Simulation summary

N at the asymmetric 52.2° grain boundary (3 -4 0)/(2 -11 10) (Σ75) in bcc Mo, lowest arrangement found, 2.69 solute atoms per nm²
functional: r²SCAN
closest N-Mo approach: 2.00 Å
mean QTAIM charge of the N solute atoms: -1.48 e
Voronoi volume averaged over the nitrogen impurity atoms: 10.8 Å³